First-principles data

DFT (r2SCAN) run on H interstitial in amorphous InGaZnO4, -1 charge state, H–Zn and H–Ga bond lengths 1.62 and 1.83 Å, shortest H···O distance 2.48 Å (remark: a learned potential made the glass; this method's wavenumbers just missed their lab check) finished: highest harmonic wavenumber of H = 1595 cm-1, Bader charge of H = -0.46 e